Calculated properties

With PET-MAD-S 1.6 (machine-learned potential), we obtain for trigonal ScGa5N6 (P3m1) a volume of 11.9 Å³ per atom.
Calculations on trigonal SnSi6C (P3m1) with HSE06 (remark: without LO-TO splitting) yield a highest zone-center phonon frequency of 624 cm⁻¹.
Calculations on hcp Ir with r2SCAN yield a density of states within about 0.2 eV of the Fermi level of 1.133 states/eV per atom and a mean Fermi velocity of 5.482 10⁵ m/s.
Calculations on tetragonal CaHfCu2 (P4/mmm) with PBEsol yield a resistivity at 300 K of 29.2 μΩ cm.
With PBE0, we obtain for Cu2ZnSiSSe3 (Cm) (+1.6% biaxial strain in the (001) plane) a calculated smallest direct gap of 2.341 eV, an energy relative to the unstrained cell of 2.886 meV/atom and a mean in-plane stress, positive in tension of 1.384 GPa.
Calculations on tetragonal CaCuAl (P4/nmm) with r2SCAN yield a resistivity from phonons at 300 K (in the basal plane) of 8.595 μΩ cm, a resistivity from phonons at 300 K (along c) of 43.54 μΩ cm, an electron-phonon coupling constant λ of 0.335 and an electrons' mean free path at 300 K of 10.66 nm.
Calculations on hexagonal Y3NiLi2Al3 (P-62m) with PBEsol yield an elastic constant C13 of 42.84 GPa, an elastic constant C33 of 107.9 GPa, an elastic constant C44 of 39.89 GPa, a largest spin moment on one atom of 0.038 μB, a Poisson's ratio (Hill average) of 0.265 and a longitudinal speed of sound in a polycrystal of 5.056 km/s.
Calculations on MgZn4Te4S (I-4) with PBEsol yield a bulk modulus of 51 GPa.
With PBEsol, we obtain for orthorhombic WRu2Cu (Ama2) an elastic Debye temperature of 408.9 K.
With r2SCAN-L, we obtain for cubic Fe2NiPb (F-43m) a net magnetic moment of 1.37 μB per atom.
With HISS, we obtain for hcp Au (remark: doubtful) a mean Fermi velocity of 14.96 10⁵ m/s.
Calculations on rhombohedral Bi ((11-20) biaxial strain, ε_∥ = +1.6%, ε_⊥ = 0) with PET-OMat-S (machine-learned potential) (remark: without LO-TO splitting) yield a highest zone-center phonon frequency of 92 cm⁻¹. In experiments on unstrained Bi (A7, R-3m), the highest zone-centre phonon is 2.9 THz (A1g mode, pump-probe coherent phonon).
Calculations on orthorhombic SrAu2MgGe (Imm2) with PET-MAD-S 1.6 (machine-learned potential) (remark: without LO-TO splitting) yield a highest zone-center phonon frequency of 248 cm⁻¹.
Calculations on cubic HfMnPtRh (F-43m) with HSE06 yield a formation energy of -0.98 eV per atom.
Calculations on hexagonal YNiBi (P63/mmc) with PET-OMat-S (machine-learned potential) yield a lowest optical phonon at the zone centre (negative if imaginary) of -87.64 cm⁻¹.
Calculations on rhombohedral TiMoC (R-3m) with PBEsol yield a formation energy of -0.48 eV per atom.